Formula  Space group  Theory  Compression modulus [GPa]
NbCr3S8  R-3m, No. 166  r²SCAN  51
Fe3Y  P6_3/mmc, No. 194  r²SCAN  111